Computed values

Neutral Sn on the Ni site in intermetallic Sc₂Ni₂Sn [P4/mbm] (relative to the pure elements, supercell of 30 atoms) was studied in r2SCAN (remark: doubtful: it includes the strain energy of another functional's geometry), where its E_form equals 0.85 eV. In experiments on undoped ZnO (hexagonal), the band gap is 3.3 eV (4 K, direct). Within LDA, a neutral O vacancy in zinc monoxide [P3m1] (simulation box of 36 atoms) is found to have a theoretical largest spacing between adjacent energy levels near the Fermi level of 1.793 eV and a theoretical energy of the lowest unoccupied state relative to the highest occupied state of 1.793 eV. Within MACE-MPA-0 (machine-learned potential), Cu₂TlTe₂ (copper thallium telluride) [I4/mmm] is found to have a volume of 25.6 Å^3/atom. Within PBE, Sn substituting for Ti in beta-TiBr3 [P63/mcm] (1 in 6) is found to have an electronic density of states near the Fermi level (within about 0.4 eV) of 0.404 states/eV per atom, a total magnetic moment per cell of 0.000 μB and a largest on-site spin moment of 0.000 μB. Within PBEsol, the (100) facet of Na₂CdSnTe₄ (sodium cadmium tin telluride) [I-42m] (d_slab = 12.3 Å) is found to have a VBM depth below vacuum of 5.52 eV. Neutral interstitial P in antifluorite diiridium phosphide (simulation box of 24 atoms) was studied in PBE, where its electronic density of states near the Fermi level (within about 0.4 eV) equals 0.236 states/eV per atom. Within MS2, Ge₂SiN₄ [I-42d] is found to have a theoretical largest spacing between adjacent energy levels near the Fermi level of 2.634 eV and a theoretical energy of the lowest unoccupied state relative to the highest occupied state of 2.634 eV. The (001) surface of Hf3CN2 [Immm] (19.3 Å film) was studied in r2SCAN, where its electronic density of states near the Fermi level (within about 0.2 eV) equals 0.309 states/eV per atom.